Calculated properties

InAl3P4 (P-43m), Mo on In's site, an ordered alloy
functional: r2SCAN
remark: this charge state isn't settled
Bader charge of the Mo atom (defect charge 0): 1.01 e

H interstitial defect in the vicinity of the orthorhombic HfO₂(100)/a-Al₂O₃ interface, site in a-Al₂O₃ at 0.2 Å from interface no. 1, bound to 1 O in the +1 state and to 2 Al in the -1 state
functional: r2SCAN
remark: one site in one model; the H stays a proton, with its electrons on the stack's own atoms; its depth differs with its charge; the same calculation in HSE06 missed its lab check
effective correlation energy U (charge 0): -2.81 eV

ordered Ga₀.₇₅Al₀.₂₅P (P4̄3m), substitutional Sb impurity at the Ga site (Sb_{Ga}), alloy with an ordered atomic arrangement
functional: DD-RSH-CAM
emission width at 300 K (hole capture at charge +1): 0.27 eV

monoclinic ZrO2 (P21/c), interstitial C, net spin 1 μB at charge -1 and 0 μB at charge -2, in a metastable form at charge -2
functional: r2SCAN
remark: one charge is never the lowest (negative U); the host also self-traps holes; such values missed their lab check
emission width at 0 K (hole capture at charge -2): 0.55 eV

gaseous In(EtCp)Me2, name: (ethylcyclopentadienyl)dimethylindium
functional: binary-encounter-Bethe (BEB) theory on G0W0 levels//ωB97X-D3(BJ)
remark: not checked against measurements
total electron-impact ionization cross section at 8 eV: 0.0374 Å²
total electron-impact ionization cross section at 10 eV: 1.04 Å²
total electron-impact ionization cross section at 12 eV: 2.33 Å²
total electron-impact ionization cross section at 15 eV: 5.60 Å²
total electron-impact ionization cross section at 20 eV: 12.1 Å²
total electron-impact ionization cross section at 30 eV: 21.3 Å²

amorphous 1:3:6 indium-gallium-zinc oxide, O atom (bonded to 2 In and 2 Zn; 3.59 Å from the defect) at interstitial H (charge -1; as H on metal; nearest metals Zn at 1.6 Å, In at 2.2 Å, Zn at 2.6 Å, Ga at 2.7 Å and Ga at 3.1 Å)
functional: LAK on r2SCAN geometries
remark: such values missed their lab check; a learned potential made the glass; usually not the lowest form at this charge; includes a lasting rearrangement of the glass
quadrupole coupling C_Q of ¹⁷O: -3.10 MHz

amorphous 3:2:1 indium-gallium-zinc oxide, O atom (bonded to 2 In and 2 Ga; 3.87 Å from the defect) at interstitial H (charge +1; as a hydroxyl; nearest metals Ga at 2.4 Å, In at 2.5 Å, In at 2.8 Å, In at 2.9 Å and In at 3.0 Å)
functional: LAK on r2SCAN geometries
remark: such values missed their lab check; a learned potential made the glass; the sign means little, as η is near 1
quadrupole coupling C_Q of ¹⁷O: 3.26 MHz

BN (F-43m), B-site Zn, total magnetization (μB): 1 for q = 0, 0 for q = -1
functional: r2SCAN
remark: such values missed their lab check
relaxation energy (charge 0, from the geometry of charge -1): 0.26 eV
Huang Rhys factor (charge 0, from the geometry of charge -1): 2.2
effective phonon energy (charge 0, along the 0/-1 configuration coordinate): 86 meV
relaxation energy (charge -1, from the geometry of charge 0): 0.29 eV
Huang Rhys factor (charge -1, from the geometry of charge 0): 2.4
effective phonon energy (charge -1, along the 0/-1 configuration coordinate): 97 meV